r²SCAN+D3(BJ)-ATM predicts that V4InAlC2 (P-6m2) has a theoretical VBM–CBM gap of 0.0 eV.

DFT-r2SCAN predicts that the (100) surface of Mo3Al8 (C2/m) (13.5 Å film) has a theoretical VBM–CBM gap of 0.0 eV.

HISS predicts that CuRhTi6(100) surface (I4/mmm) (4.3 Å slab) has a theoretical VBM–CBM gap of 0.0 eV.

DFT-PBEsol predicts that Fe2Ce2O3S2(100) surface (I4/mmm) (7.8 Å slab) has a theoretical VBM–CBM gap of 0.0 eV.

DFT-PBEsol gives NaTe (Pbam) (remark: doubtful: the gap is so narrow that the bands may be crossed or inverted) a theoretical VBM–CBM gap of 0.1 eV.

DFT-r2SCAN predicts that β-diniobium carbide(10-10) surface (6.2 Å slab) has a theoretical VBM–CBM gap of 0.0 eV. When bulk NbC0.5 (alloy, orthorhombic) is measured, the band gap is 0 eV (a metal, no gap).

HISS gives ZnBeS2(010) surface (Cm) (3.6 Å slab) a theoretical VBM–CBM gap of 5.3 eV.

DFT-PBEsol gives Hg3SnZn2Mg2Te8 (C2) a theoretical VBM–CBM gap of 0.0 eV.

DFT (LDA) gives HfAu(001) surface (P4/nmm) (18.8 Å slab) a theoretical VBM–CBM gap of 0.0 eV.

DFT-HSE06 gives the (001) surface of BaAs2P (C2/m) (9.0 Å film) a theoretical VBM–CBM gap of 0.5 eV.

HSE12 predicts that CuAg9(101) surface (P4/m) (6.8 Å slab) has a theoretical VBM–CBM gap of 0.0 eV.

DFT-HSE06 predicts that Al2Ga3InN6 (R3) has a theoretical VBM–CBM gap of 3.3 eV.

DFT-r2SCAN gives RuNbTa2(110) surface (Fm-3m) (13.5 Å slab) a theoretical VBM–CBM gap of 0.0 eV.

DFT-HSE06 gives ordered Ba0.5Ca0.5(001) surface (P4/nmm) (9.0 Å slab) a theoretical VBM–CBM gap of 0.0 eV.

HSE12s+SOC gives the (001) surface of IrBiSe (P213) (6.3 Å film) a theoretical VBM–CBM gap of 0.6 eV.

DSH predicts that Y7ScO12 (Pm) has a theoretical VBM–CBM gap of 5.5 eV.

DFT-HSE06 predicts that SnGe3 (I-42d) (remark: doubtful) has a theoretical VBM–CBM gap of 0.2 eV.

DFT (LDA) predicts that GaIn2Te3(100) surface (I4/mmm) (6.4 Å slab) has a theoretical VBM–CBM gap of 0.0 eV.

DFT-HSE06 predicts that CuPd2Fe (I4/mmm) has a theoretical VBM–CBM gap of 0.0 eV.

mBEEF predicts that ordered Ga0.4Al0.6P0.2As0.8 (Imm2) has a theoretical VBM–CBM gap of 1.8 eV.

DFT-HSE06 predicts that GaNaAs(001) surface (C2/m) (7.1 Å slab) has a theoretical VBM–CBM gap of 1.1 eV.

DFT-HSE06 predicts that Al3B2As5(100) surface (I-4m2) (7.4 Å slab) has a theoretical VBM–CBM gap of 0.9 eV.

PBEsol+DMFT predicts that Al6Fe4Cr (Immm) has a theoretical VBM–CBM gap of 0.0 eV.

DFT-HSE06 predicts that ThSe (Pm-3m) has a theoretical VBM–CBM gap of 0.0 eV. When ThSe (Fm-3m) is measured, the band gap is 0 eV (a metal, no gap).